Simulation summary

[LDA] K₂Au₂GeSe₄(010) slab (Fddd), film thickness 14.0 Å (remark: doubtful: it includes the strain energy of another functional's geometry): surface energy per unit area = 0.26 J/m2
[PBE] Fe₂Ni intermetallic (I4/mmm), (110) face, film thickness 8.8 Å: surface energy per unit area = 2.34 J/m2
[PBEsol] NaBiS2 (R-3m), (11-20) surface, 12.0 Å film: surface energy per unit area = 0.50 J/m2
[PBEsol] W (Im-3m), (110) surface, 8.9 Å film: surface energy per unit area = 3.56 J/m2 [measured: W (Im-3m): mean surface energy = 2.8 J/m² (crystal-vapor)]
[r2SCAN] ordered Ga₀.₅Al₀.₅As₀.₅P₀.₅(010) slab (Cm), film thickness 17.7 Å: surface energy per unit area = 0.88 J/m2
[PBEsol] fluorite-type CoSi2 (Fm-3m), (110) surface, 7.6 Å film (remark: doubtful: it includes the strain energy of another functional's geometry): surface energy per unit area = 2.00 J/m2
[PBE] KMgAs (P4/nmm), (100) surface, 11.4 Å film: surface energy per unit area = 0.51 J/m2
[MACE-MPA-0 (machine-learned potential)] cadmium manganese telluride CdMnTe₂ (P3m1), (11-20) face, film thickness 4.5 Å (remark: not the ground state): surface energy per unit area = 0.23 J/m2
[RPBE+D3] ordered Ca₀.₅Sr₀.₅F₂(11-20) slab (R-3m), film thickness 7.9 Å (remark: doubtful: it includes the strain energy of another functional's geometry): surface energy per unit area = 0.59 J/m2
[PBE] PdRu₃ intermetallic (Pm-3m), (111) face, film thickness 4.4 Å (remark: doubtful: it includes the strain energy of another functional's geometry): surface energy per unit area = 1.89 J/m2
[PBEsol] Ni₃Sn₃Bi intermetallic (Cm), (010) face, film thickness 8.2 Å: surface energy per unit area = 1.08 J/m2
[PBEsol] tantalum niobium nitride TaNbN (P3m1), (11-20) face, film thickness 6.2 Å: surface energy per unit area = 2.99 J/m2
[MACE-MPA-0 (machine-learned potential)] NiCuAl intermetallic (Cm), (010) face, film thickness 4.1 Å: surface energy per unit area = 1.68 J/m2
[LDA] zinc-blende indium phosphide(110) slab, film thickness 6.2 Å: surface energy per unit area = 0.84 J/m2 [measured: surface energy = 0.86 J/m² (single crystal, (110) face, indentation bend fracture)]
[r2SCAN+rVV10] gallium aluminum nitride Ga₂AlN₃ (P3m1), (11-20) face, film thickness 4.8 Å (remark: doubtful: it includes the strain energy of another functional's geometry): surface energy per unit area = 2.42 J/m2
[PET-MAD-S 1.6 (machine-learned potential)] Al₂Cu intermetallic (C2/m), (100) face, film thickness 4.0 Å: surface energy per unit area = 1.33 J/m2
[CHGNet 0.3.0 (machine-learned potential)] NiAs-type iron selenide(10-10) slab, film thickness 9.9 Å: surface energy per unit area = 0.35 J/m2
[LDA] rock-salt zirconium carbide(110) slab (Fm-3m), film thickness 11.6 Å (remark: doubtful: it includes the strain energy of another functional's geometry): surface energy per unit area = 3.66 J/m2 [measured: ZrC (Fm-3m): mean surface energy = 0.9 J/m²]
[PBE] AlCu intermetallic (P4/mmm), (110) face, film thickness 7.9 Å (remark: doubtful: it includes the strain energy of another functional's geometry): surface energy per unit area = 1.05 J/m2
[PBEsol] GaAlAsSb (P3m1), (11-20) surface, 8.3 Å film: surface energy per unit area = 0.54 J/m2
[SevenNet-0 (machine-learned potential)] rhombohedral BiAlO₃(11-20) slab, film thickness 8.1 Å: surface energy per unit area = 0.91 J/m2
[optB88-vdW] cotunnite-type barium hydride(010) slab, film thickness 10.3 Å (remark: doubtful: it includes the strain energy of another functional's geometry): surface energy per unit area = 0.64 J/m2
[PBE] GeZrO₄(100) slab (Cmmm), film thickness 6.6 Å: surface energy per unit area = 0.55 J/m2
[PBE] ordered AlP₀.₅As₀.₅(11-20) slab (R3m), film thickness 7.9 Å: surface energy per unit area = 0.79 J/m2
[EAM (force field)] CoPd (R-3m), (11-20) surface, 8.0 Å film: surface energy per unit area = 1.90 J/m2
[PET-OMat-S (machine-learned potential)] Ga₂NP(11-20) slab (P3m1), film thickness 5.3 Å: surface energy per unit area = 0.55 J/m2
[rigid-ion Morse (force field)] ilmenite-type ZnTiO3 (R-3), (11-20) surface, 10.1 Å film: surface energy per unit area = 1.72 J/m2
[LDA] stishovite (silica) (P4₂/mnm), (110) face, film thickness 6.0 Å (remark: doubtful: it includes the strain energy of another functional's geometry): surface energy per unit area = 1.32 J/m2 [measured: SiO2 (phase not stated): mean surface energy = 0.287 J/m² (surface free energy in vacuo)]
[LDA] RuCuAl₄ intermetallic (I422), (100) face, film thickness 8.9 Å (remark: doubtful: it includes the strain energy of another functional's geometry): surface energy per unit area = 2.01 J/m2
[PBE] PbSiO₄(100) slab (Pmn2₁), film thickness 6.0 Å (remark: doubtful: it includes the strain energy of another functional's geometry): surface energy per unit area = -0.08 J/m2
[r2SCAN] Li5In4 (P-3m1), (0001) surface, 8.8 Å film (remark: doubtful: it includes the strain energy of another functional's geometry): surface energy per unit area = 0.61 J/m2
[PET-OMat-S (machine-learned potential)] TiSi (titanium monosilicide) (Cmmm), (010) face, film thickness 4.2 Å: surface energy per unit area = 1.02 J/m2